First-principles data

Compound  System  Method  Remark  Work function [eV]
In2ZnSe4  Ga replacing Zn (Ga_Zn) in a sheet, 1 out of 4  r²SCAN+D3(BJ)  doubtful  5.38